DFT results

[DFT (PBEsol)] WTiO₄ (Cmmm), ε_[010] = +2%, uniaxial: unit cell dimension a = 6.636 Å, b-axis lattice constant = 6.995 Å, c = 2.814 Å, D_calc = 7.518 g cm⁻³, ⟨dNN⟩ = 1.981 Å, shortest bond length from Ti to its first coordination sphere = 1.957 Å
[MACE-MPA-0 (machine-learned potential)] Sr₃SnTi₂O₉ (Cmmm), +2.4% (001) biaxial strain, out-of-plane dimension fixed: strain energy per atom = 16.44 meV per atom, mean in-plane normal stress in the tension-positive convention = 7.998 GPa